We ran HSE06 on TaCrIr10 (C2/m) and found that its net magnetization is 0.07 μB per atom. When ScInAl2N4 (C2/m) (under biaxial strain of +2% in the (001) plane) is calculated with r2SCAN, the a is 10.42 Å, the length of lattice vector b is 3.124 Å, the length of lattice vector c is 5.209 Å, the ρ is 5.380 g/cm3, the average nearest-neighbour interatomic distance is 2.082 Å and the distance from aluminum to the closest atom in its first coordination shell is 2.027 Å. When Rb2LiInBr2Cl4 (P-1) is calculated with r²SCAN0, the calculated VBM–CBM gap is 5.50 eV. When Ta2NiIrPt2Zn2 (C222) is calculated with AM05, the density of states within about 0.4 eV of the Fermi energy is 0.524 states/eV per atom. We ran HSE06 on Sn5GeSi3C3 (Cm) (under biaxial strain of +2% in the (010) plane, other dimensions fixed) and found that its calculated VBM–CBM gap is 0.00 eV. We ran PET-MAD-S 1.6 (machine-learned potential) on LuInSe2 (R3m) (+1% biaxial strain in the (0001) plane) (remark: without LO-TO splitting) and found that its maximum zone-center phonon frequency (no LO-TO splitting) is 165 cm-1. When Sc3In3ZrSe8 (R-3m) is calculated with PBEsol, the average volume per atom is 25.3 A^3/atom. We ran SCAN+rVV10 on Pt6AuMn (Fm-3m) (remark: not the ground state) and found that its ΔHf is -0.22 eV atom⁻¹. When ScGa4AlAs6 (P3m1) (at the lattice parameters of ScGa4AlP6) is calculated with OFR2, the calculated smallest valence-to-conduction band gap at the same k-point is 1.558 eV. When AgAlTe2 (I-42d) (under biaxial strain of +1.6% in the (110) plane) is calculated with r2SCAN, the lattice strain Δd/d0 of the (110) planes is -1.381 %. When MgCdPb2As4 (I-4) (at the lattice parameters of MgCdPb2P4) is calculated with HSEsol+SOC (remark: doubtful: the gap is so narrow that the bands may be crossed or inverted), the calculated VBM–CBM gap is 0.13 eV. When In2Al3As3P2 (Imm2) is calculated with EV93, the calculated smallest valence-to-conduction band gap at the same k-point is 1.646 eV. We ran LAK on GaAl3N3P (Amm2) (at 15 GPa) (remark: doubtful: so small a gap may close between the k-points) and found that its calculated VBM–CBM gap is 0.04 eV. We ran PBEsol on In2SbAlAs4 (R3m) and found that its ΔHf is -0.04 eV atom⁻¹. When BaCaZnAu2 (I-4m2) is calculated with r2SCAN, the ΔHf is -0.62 eV atom⁻¹. When Ni2CuAl3 (Cmmm) (at 5 GPa) is calculated with HISS, the calculated VBM–CBM gap is 0.00 eV. When MgHfO3 (R3c) is calculated with LDA, the ΔHf is -3.51 eV atom⁻¹. When IrRhCdIn (F-43m) is calculated with PET-OMat-S (machine-learned potential), the softest optical mode frequency at q = 0 (negative if unstable) is 121.3 cm-1. When ZrTi2Ag (P4/mmm) is calculated with EAM (force field), the average volume per atom is 19.2 A^3/atom. We ran PBEsol on LaCoSb2 (P4/nmm) (remark: without LO-TO splitting) and found that its maximum zone-center phonon frequency (no LO-TO splitting) is 224 cm-1. We ran MACE-MPA-0 (machine-learned potential) on CeSeH (P63/mmc) and found that its ΔHf is -1.41 eV atom⁻¹. When HfSe2Br2 (P-1) is calculated with rVV10, the electron effective mass is 1.17 mₑ. We ran rVV10 on GeSc2STe3 (R3m) (under biaxial strain of +1% in the (0001) plane) and found that its density of states within about 0.2 eV of the Fermi energy is 0.280 states/eV per atom, its strain energy Es is 1.592 meV per atom and its direction-averaged in-plane stress σip (positive for tension) is 0.920 GPa. In the lab, La2O3 (A-type hexagonal, P-3m1) shows a bulk modulus of 113 GPa. When La2O3 (R-3c) is calculated with PBEsol, the bulk elastic modulus is 106 GPa. We ran r2SCAN on VMoSi3Ge (Cm) (under biaxial strain of +1.5% in the (100) plane) and found that its average volume per atom is 13.8 A^3/atom. When ZrV3C4 (Pm-3m) is calculated with PET-OMAD-S (machine-learned potential), the bulk elastic modulus is 273 GPa. When LiCa4B3N6 (Im-3m) is calculated with HSE06, the ΔHf is -1.18 eV atom⁻¹. When Sc3Ir2Cu (Cmmm) is calculated with r2SCAN, the average volume per atom is 16.7 A^3/atom. When WCu3 (Pm-3m) is calculated with SCAN, the net magnetization is 0.38 μB per atom. When LiTaOsSi (F-43m) is calculated with PBEsol, the ε(0) is 35.8. We ran PET-OMat-S (machine-learned potential) on AlB3SbAs3 (Cm) and found that its ΔHf is 0.18 eV atom⁻¹. When zinc-blende GaN (F-43m) is calculated with r2SCAN, the highest phonon frequency at q = 0 for the cell used in the calculation is 688.1 cm-1.